compound & case & functional & C 2p character of the vertically ionized orbital [%] & rms radius of the hole orbital for vertical ionization [angstrom] \\
\hline
gaseous MgCp2(NH3) & name: amminebis(cyclopentadienyl)magnesium & ωB97M-V//ωB97X-D3(BJ) & 98 & 2.6 \\